Computed values

According to N12, InTlNa₂Br₄ [#10] (+1.5% strain applied along the [100] axis) has an energy relative to the unstrained cell of 0.210 meV/atom and a uniaxial stress, positive in tension of 0.231 GPa.

At the PBEsol level, wurtzite zinc sulphide (applied [0001]–[112̄0] shear of +4.5%) shows an energy relative to the unstrained cell of 3.447 meV/atom and a shear stress of 1.272 GPa.